Within r2SCAN, silicon carbide in F-43m (one-dimensional strain normal to (111), laterally clamped) is found to have a ρv² of the slowest elastic wave at 12% elongation of 105.1 GPa. Within r2SCAN, silica in P42/mnm (rutile-type, [001] uniaxial tension, all other stress components relaxed) is found to have a ρv² of the slowest elastic wave at 12.5% elongation of 123.9 GPa and a ρv² of the slowest elastic wave at 15% elongation of 102.5 GPa. platinum dialuminide in Fm-3m (CaF2 prototype, tensile axis ∥ [211], all other σij = 0) was studied in r2SCAN, where its ρv² of the slowest elastic wave at 5% elongation equals 20.5 GPa and its ρv² of the slowest elastic wave at 6.2% elongation equals 12.1 GPa. cobalt monosilicide in P213 (B20 structure, shear strain on (001) in the [010] direction, with all other stresses relaxed) was studied in r2SCAN, where its stiffness of the softest long-wavelength acoustic mode at a shear strain of 15.8% equals 26.2 GPa. Within PBEsol, CoFe in Pm-3m (in shear on (110) along [001], other stresses relaxed) (remark: past the first instability in PBEsol) is found to have a stiffness of the softest long-wavelength acoustic mode at a shear strain of 21% of -0.4 GPa. Within r2SCAN, vanadium disilicide in P6222 (C40-type structure, fully relaxed shear deformation in the (11-21)[-12-1-3] system) is found to have a stiffness of the softest long-wavelength acoustic mode at a shear strain of 21% of 5.0 GPa. Al3Sc in Pm-3m (L12 structure, in compression along [111], other stresses relaxed) was studied in r2SCAN, where its minimum Christoffel stiffness over all directions and polarizations (12% strain in compression) equals 44.5 GPa. gallium antimonide in F-43m (fully relaxed (001)[110] shear deformation) was studied in r2SCAN, where its stiffness of the softest long-wavelength acoustic mode at a shear strain of 24.5% equals 9.5 GPa. zirconium nitride in Fm-3m (relaxed [111] tensile loading at a fixed hydrostatic pressure of 4 GPa, with the pressurized crystal as the stress and strain reference) was studied in r2SCAN (remark: past the first instability in r2SCAN), where its ρv² of the slowest elastic wave at 22.5% elongation equals -8.4 GPa, its ρv² of the slowest elastic wave at 25% elongation equals -34.1 GPa and its ρv² of the slowest elastic wave at 37.5% elongation equals -127.5 GPa. Ru in Fm-3m (under a constant hydrostatic pressure of 4 GPa, in shear on (111) along [11-2], other stresses relaxed, stress and strain counted from the hydrostatic state) was studied in r2SCAN, where its stiffness of the softest long-wavelength acoustic mode at a shear strain of 7% equals 134.9 GPa. Within r2SCAN, disilicon dinitride oxide in Cmc21 (sinoite structure (c < b < a), shear system (100)[001], all other stresses zero) is found to have a stiffness of the softest long-wavelength acoustic mode at a shear strain of 31.5% of 7.7 GPa. tantalum carbide in Fm-3m (tensile axis ∥ [111], all other σij = 0) was studied in r2SCAN (remark: past the first instability in r2SCAN), where its ρv² of the slowest elastic wave at 12.5% elongation equals 116.9 GPa, its ρv² of the slowest elastic wave at 15% elongation equals 83.3 GPa, its ρv² of the slowest elastic wave at 17.5% elongation equals 51.0 GPa and its ρv² of the slowest elastic wave at 27.5% elongation equals -64.3 GPa. Within r2SCAN, ZrSi2 in Cmcm (C49 structure, axes c < a < b, in shear on (010) along [100], other stresses relaxed) is found to have a stiffness of the softest long-wavelength acoustic mode at a shear strain of 17.5% of 19.5 GPa. Within r2SCAN, cadmium sulfide in F-43m (tensile axis ∥ [100], all other σij = 0) is found to have a ρv² of the slowest elastic wave at 20% elongation of 0.6 GPa. Within r2SCAN, scandium nitride in Fm-3m (fully relaxed (111)[11-2] shear deformation) is found to have a stiffness of the softest long-wavelength acoustic mode at a shear strain of 7% of 116.2 GPa. Within r2SCAN, tin dioxide in P42/mnm (rutile-type, [001] uniaxial tension, all other stress components relaxed) (remark: past the first instability in r2SCAN) is found to have a ρv² of the slowest elastic wave at 22.5% elongation of 8.3 GPa.